Task: estimate the binary-encounter-Bethe (BEB) theory on G0W0 levels//ωB97X-D3(BJ) result for gaseous GeF4(PH3) (name: tetrafluoro(phosphine)germanium) (remark: this method missed its lab check).
Answer: peak total electron-impact ionisation cross-section 11.4 Å²

Task: estimate the PBEsol result for C diffusion along the Σ5 (001) twist grain boundary in fcc Ir (remark: the same calculation in r2SCAN missed its lab check).
Answer: energy of the segregated solute minus that at its most stable site in bulk Ir -1.06 eV

Q: What does RPBE//rev-vdW-DF2 give for the splitting of adsorbed AlH(CH₃)₂ into adsorbed Al(CH₃)₂ and one hydrogen adatom on the Al-terminated (001) face of theta-phase CuAl₂ precovered with iodine at an areal density of 6.8 atoms/nm² (A = 1.46 nm²) (remark: the surface itself rearranges; the layer rearranges into a higher form than its reference, and a lower one may exist; it binds differently on the clean surface)?
A: The change in transition-state energy from the clean surface, with both energies relative to the gas is 1.17 eV.

Q: What does BEEF-vdW on rescaled rev-vdW-DF2 geometries give for Si/Ti-terminated C54-TiSi₂(131) with one Ti atom at 0.6 Å depth replaced by Hf (indexed with a < b < c) (remark: the same calculation in rev-vdW-DF2 missed its lab check on pure metals)?
A: The Hf_Ti defect formation energy with chemical potentials from solid Hf and solid Ti is 0.33 eV and the solute segregation energy (zero at the corresponding site 4.6 Å deep, negative where this site is more stable) is -0.05 eV.

Task: estimate the r²SCAN result for Ga on Al's site next to Si on Al's site in theta-Al2O3 (C2/m) (charge -1, C1 symmetry, local vibrational mode: the only one, mainly a stretch of O-Si) (remark: its lab check passed, but had no case like this).
Answer: ²⁸Si→³⁰Si isotope shift of the harmonic frequency for the defect's Si atom -3.8 cm-1 and ¹⁶O → ¹⁸O isotope shift of the harmonic frequency for an O atom 1.65 Å from the defect Si atom -42.6 cm-1

Q: What does r2SCAN with semicore states give for an O atom (bonded to 3 Ga at 1.84 to 1.98 Å) in a-InGaO (In:Ga = 1:2) (defect-free, melt-quenched sample 7) (remark: such values missed their lab check; a learned potential made the glass)?
A: The ¹⁷O QCC (C_Q) is 5.26 MHz.

Task: estimate the ωB97X-D3(BJ) result for the gas-phase oxygen transfer MoBr4 + N2O → MoOBr4 + N2.
Answer: Mo partial charge in the first reactant (Hirshfeld scheme) 0.49 e, length of the reacting N–O bond in the second reactant 1.18 angstrom, Mayer bond index for the N-O bond that reacts in the second reactant 1.74 and Hirshfeld charge of the reacting N atom in the second reactant 0.22 e

Task: estimate the PBEsol result for the Ruddlesden–Popper (RP) compound Ca₅Sn₄O₁₃ (stress-free, space group Cmc21) (remark: not checked against measurements).
Answer: lowest Γ-point optical phonon frequency (44-atom cell, no LO-TO splitting) 63 cm-1 and highest optical phonon frequency at q = 0 (44-atom cell, no non-analytical correction) 686 cm-1

Task: estimate the optB88-vdW//rev-vdW-DF2 result for the reaction (CH₃)₂NNH₂* → CH₃N(CH₂)NH₂* + H* on Ru(0001) precovered with 1.3 DMBD per nm² (1.59 nm² cell, dmbd: 2,3-dimethylbutadiene) (remark: the same calculation in rev-vdW-DF2 missed its lab check on clean surfaces' barriers).
Answer: activation energy (Ea) relative to the adsorbed reactant state 0.71 eV

Task: estimate the RPBE//rev-vdW-DF2 result for adsorbed AlI₃ on NiAl(110) (mixed Al/Ni termination, CO precoverage 8.5 nm⁻²) (A = 0.94 nm²) (remark: the same calculation in rev-vdW-DF2 missed its lab check on clean surfaces; it may split as it lands; it binds differently on the clean surface).
Answer: weakening of adsorption relative to the clean surface (positive if weaker) 1.24 eV

Q: What does PBE0-D3(BJ)//ωB97X-D3(BJ) (ωB97X-V for some structures) give for an intermediate of the gas-phase insertion Ru(CH3)Cp(CO)2 + SiF2 → Ru(SiF2CH3)Cp(CO)2 (in the singlet state, with the new bonds and those yet to be cleaved) (remark: not checked against measurements)?
A: The enthalpy at 298 K with respect to the infinitely separated reactants is 17.7 kJ/mol.

Q: What does r2SCAN on r2SCAN+rVV10 geometries give for intact adsorbed MoO2Cl2 on bare zinc-blende ZnS(110) (at a coverage of 0.82/nm²)?
A: The adsorbate-induced vacuum level shift relative to the adsorbate-free surface is 0.07 eV.

Task: estimate the PBEsol on r2SCAN+rVV10 geometries result for rocksalt MgO with 2 Ge_Mg and 2 V_Mg per 16 f.u. (most stable configuration found, fully relaxed, P4mm symmetry, pseudocubic a ≤ b ≤ c) (remark: this method missed its lab check).
Answer: a-axis high-frequency permittivity ε∞ 3.38, electronic dielectric constant ε∞ along b 3.26 and optical-frequency dielectric constant for E ∥ c 3.26

Q: What does HISS give for Cu on La's site in hexagonal La2O3 (P-3m1) (net spin 0 μB at charge 0 and 1 μB at charge -1) (remark: it has rearranged away from the named sites; such barriers missed their lab check, and real ones can be far lower)?
A: The ΔEb for electron capture, q = 0 (classical, from potential energy curves along the configuration coordinate) is 1.43 eV and the Marcus activation energy for electron capture by the defect in charge state 0 is 1.32 eV.

Q: What does r2SCAN ΔSCF on r2SCAN+rVV10 geometries give for a C atom (bonded to 3 H and N; C-N 1.47 Å; one of 6 alike) of intact adsorbed Ti(NMe2)4 on clean RuAl(110) surface (at a coverage of 1.00/nm²) (remark: not checked against measurements)?
A: The core-level C 1s binding-energy shift (relative to C bonded to 3 H and N in gaseous Ti(NMe2)4, a mean over 8 such atoms, after adding the adsorbate-free surface's work function) is -0.66 eV, the initial-state part of the C 1s shift (relative to C bonded to 3 H and N in gaseous Ti(NMe2)4, a mean over 8 such atoms, after adding the adsorbate-free surface's work function) is 1.50 eV and the final-state (screening) part of the C 1s shift (relative to C bonded to 3 H and N in gaseous Ti(NMe2)4, a mean over 8 such atoms, after adding the adsorbate-free surface's work function) is -2.16 eV.

Q: What does HSE06 give for C on O's site next to Zr on Hf's site in HfO2 (Pca21) (charge -1, spin 1/2, on the O site with 4 Hf at a mean 2.18 Å, about C1 symmetry, nucleus: C with 3 Hf at 2.13 to 2.22 Å and 1 Zr at 2.19 Å, part of the defect and with the most spin) (remark: this charge is never the stable one; the electron may be partly the host's own)?
A: The A(¹³C) principal value (smallest in magnitude) is -28.4 MHz, the A(¹³C) principal value (second largest in magnitude) is -29.6 MHz, the principal ¹³C hyperfine coupling constant of largest magnitude is 147 MHz and the core polarisation term of the ¹³C isotropic HFCC is -68.0 MHz.

Q: What does r2SCAN+rVV10 give for the etch step (*O)3Si(CH3) + HF(g) + H2O(g) → (*O)3SiF + CH4(g) + H2O(g) (HF replacing CH3, with H2O as the proton's relay) on α-cristobalite SiO₂(101) with 4.9 Si-CH₃ per nm² (in-plane cell area of 1.63 nm²)?
A: The change in zero-point energy from the adsorbed reactant to the transition state is -0.06 eV, the ZPE correction to the transition-state energy relative to the separated reactants is 0.11 eV, the change in zero-point energy on co-adsorption of the two molecules before they react is 0.17 eV and the ZPVE term in ΔEr (sep. reactants → sep. products) is 0.04 eV.

Task: estimate the LDA result for ZnO (wurtzite), Zr content 2.08% of cation sites, compensating cation vacancies 2.08% of cation sites (fully relaxed, one Zn₄₆ZrO₄₈ SQS, uniform switching through the layered hexagonal (P6_3/mmc) structure) (remark: not checked against measurements).
Answer: ferroelectric switching energy barrier 97.7 meV per formula unit, energy of the polarization-reversed state with respect to the starting state, for a fixed dopant arrangement 2.6 meV per formula unit and Psp (half the switching charge along c) 82.3 μC cm⁻²

Q: What does LAK with a full core hole on r2SCAN geometries give for an O atom (neighbours Zn at 1.89 Å (which has 4 O), Zn at 1.90 Å (4 O), Zn at 1.99 Å (4 O), Zn at 2.10 Å (5 O)) in amorphous phase of InGaZnO₄ (270 K/ps quench) (defect-free, melt-quenched sample 6, broadened by 1 eV, energy scale aligned to the experimental peak of ZnO) (remark: such values missed their lab check; a learned potential made the glass)?
A: The O K-edge XANES onset energy at σ = 0.25 Mb is 531.84 eV, the intensity-weighted mean energy of the O K-edge absorption (528–548 eV) is 538.82 eV, the energy of the 1st of 3 peaks in the oxygen K-edge X-ray absorption spectrum is 534.0 eV, the O K-edge photoabsorption peak location (no. 2 of 3) is 536.0 eV and the O K-edge absorption peak energy (3rd of 3 peaks) is 543.4 eV.

Task: estimate the PBEsol on HSE06 geometries result for a Si dangling bond (backed by one Ge, one O and one Si) with added NH2 (charge 0; 0.3 Å into the amorphous SiO2 from the Si0.75Ge0.25/SiO2 interface at the channel's upper face; nearest its centre are N at 0.2 Å, H at 1.1 Å and H at 1.1 Å) in a stack of HfO₂/SiO₂ gate stack on Si₀.₇₅Ge₀.₂₅(001) biaxially strained to Si (remark: atoms' shifts narrowly missed their lab check; one small model of the interface; the alloy is an ordered stand-in).
Answer: initial-state Si 2p binding energy shift due to the defect, for a single atom 1.5 Å from the defect centre 0.09 eV, defect-induced initial-state O 1s binding-energy shift for one atom 2.8 Å from the defect center (lower-valued of 2 site types at that distance) -0.07 eV, change in O 1s binding energy on introducing the defect (initial-state model, single atom, higher in value of 2 kinds of site 2.8 Å from the defect centre) 0.07 eV, initial-state O 1s binding energy shift due to the defect, for a single atom 2.9 Å from the defect centre -0.01 eV, initial-state Ge 2p binding energy shift due to the defect, for a single atom 3.0 Å from the defect centre -0.09 eV and initial-state O 1s binding energy shift due to the defect, for a single atom 3.2 Å from the defect centre 0.12 eV

Task: estimate the harmonic transition-state theory on RPBE//rev-vdW-DF2 result for the surface reaction CoH(PF₃)₄(ads) → Co(PF₃)₄(ads) + H(ads) on Co/Si-terminated CoSi(100) initially covered with N(CH₃)₂ at 2.6 per nm² (A = 1.56 nm²) (remark: may be too fast, as any rise to the separated fragments isn't counted).
Answer: log10 of the reactive sticking coefficient at 300 °C, neglecting site blocking by the layer -19.5

Q: What does DD-r2SCAN give for N on As's site next to interstitial H in zinc-blende GaAs (F-43m) (net spin 1 μB at charge 0 and 0 μB at charge -1, in a metastable form at charge 0) (remark: one vibration describes it poorly; such values missed their lab check)?
A: The accepting-mode phonon energy ħΩ for charge state 0, along the 0/-1 configuration coordinate is 16 meV, the mean number of phonons emitted (Huang–Rhys factor) on relaxing in charge state -1 from the charge 0 geometry is 36 and the accepting-mode phonon energy ħΩ for charge state -1, along the 0/-1 configuration coordinate is 21 meV.

Q: What does r²SCAN give for an O atom (bonded to 1 In, 1 Ga and 1 Zn; 3.70 Å from the defect) at an O vacancy (charge 0; the missing O was bonded to 2 In, 1 Ga and 1 Zn; nearest metals Zn at 1.7 Å, Ga at 1.7 Å, In at 2.4 Å, In at 2.4 Å and Ga at 3.3 Å) in amorphous mixed oxide of indium, gallium and zinc in the atomic proportions 4:1:1 (remark: not checked against measurements; a learned potential made the glass; with the core hole its sign may differ)?
A: The O 1s binding energy shift without final-state effects, relative to the O average in the defect-free film is -0.10 eV and the O 1s binding energy shift in the initial-state approximation, relative to the same atom without the defect is 0.06 eV.

Task: estimate the rev-vdW-DF2 result for the reaction EtCpH* → (EtCp)* + H* on Ni/Si-terminated NiSi(111) precovered with 1.9 (EtCp) per nm² (1.54 nm² cell, EtCpH: 1-ethylcyclopentadiene).
Answer: stretched C-H bond length in the TS geometry (bond breaking) 1.43 angstrom, imaginary frequency of the transition state (magnitude, rigid slab) 633 cm-1, net charge on the adsorbate at the saddle point (Bader partitioning) -1.62 e and ZPE correction to Ea,fwd -0.17 eV

Task: estimate the LAK on r2SCAN geometries result for an O atom (bonded to 2 Ga; 2.69 Å from the defect) at an O vacancy with one H 2.8 Å away (charge -1; as H on metal; the missing O was bonded to 2 Ga and 1 Zn; the metals nearest to the vacant site are Ga at 1.5 Å, Ga at 1.5 Å, Zn at 2.6 Å, Ga at 3.5 Å and Zn at 3.5 Å) in a-GaZnO (Ga:Zn = 2:1) (remark: such values missed their lab check; a learned potential made the glass; metals trap two of the electrons; the sign means little, as η is near 1).
Answer: ¹⁷O QCC (C_Q) -4.97 MHz

Task: estimate the PBEsol (partly with r2SCAN force constants) + T-matrix and Boltzmann transport result for interstitial Zn in β-Ga2O3 (C2/m) (charge +2, no free-carrier scattering, 1e20 defects/cm³, averaged over directions) (remark: the same calculation in r2SCAN missed its lab check on dopants that give free carriers; the defect's scattering is probably a little low).
Answer: lattice contribution to thermal conductivity at room temperature including boundary scattering with Lb = 20 nm 4.53 W/m·K, lattice contribution to thermal conductivity at room temperature including boundary scattering with Lb = 100 nm 6.71 W/m·K and lattice contribution to thermal conductivity at room temperature including boundary scattering with Lb = 1000 nm 9.94 W/m·K

Q: What does PBEsol give for hafnium grain-boundary diffusion along the CSL Σ5 (310)[001] symmetric tilt boundary in face-centred cubic rhodium (remark: the same calculation in r2SCAN missed its lab check; may depend on the cell's width)?
A: The activation enthalpy of diffusion in the [13̄0] direction, including any defect formation enthalpy is 2.67 eV, the change in diffusion activation energy from bulk to boundary (direction of lowest activation energy) is -1.39 eV and the Qgb,min − Q_bulk + E_seg is -2.22 eV.

Task: estimate the r2SCAN on HSE06 geometries result for the Sc_{Ga}–Ca_{Ga} center in wurtzite GaN (charge +1, spin 1, about Cs symmetry, nucleus: N with 3 Ga at 1.96 to 1.99 Å and 1 Ca at 2.25 Å, with the most spin, mean of 2 alike) (remark: in a test radical the isotropic part was over 25% off the all-electron value).
Answer: a_iso(¹⁴N) 19.3 MHz and ¹⁴N dipolar HFCC A_dip (A∥ = A_iso + 2A_dip) 14.1 MHz

Task: estimate the binary-encounter-Bethe (BEB) theory on G0W0 levels//ωB97X-D3(BJ) result for gaseous OF2 (name: oxygen difluoride) (remark: this method missed its lab check).
Answer: peak total electron-impact ionisation cross-section 4.08 Å²

Q: What does HSE06 give for Hᵢ in bixbyite O₃Y₂ (spin-polarized, total moment 1 μB at charge state 0 and 0 μB at charge state -1, not the lowest-energy structure but a metastable one at charge state 0) (remark: one charge is never the lowest (negative U))?
A: The ε(−1/0) − Ev is 1.79 eV and the Ec − ε(−1/0) is 3.87 eV.

Task: estimate the r2SCAN+rVV10 result for a surface Mo atom (bonded to 10 Mo, and to Al of the adsorbate; level with the adsorbate-free surface's top heavy atom; one of 2 alike) beside reacted AlMeCl2 (split into CH3Al (on Mo) and 2 × Cl (on Mo)) on clean Mo(110) (at a coverage of 0.89/nm²) (remark: other products may be lower).
Answer: shortest Mo-Mo bond distance 2.64 angstrom, maximum bond distance r_max(Mo–Mo) 3.23 angstrom and r(Mo_surf–Al_ads) 2.59 angstrom

Q: What does CCSD(T)//ωB97X-D3(BJ) give for the metathesis reaction TiH₃F + AlH₃ → TiH₄ + AlH₂F in the gas phase (remark: not checked against measurements)?
A: The heat of reaction ΔH at 298 K is 55.8 kJ/mol.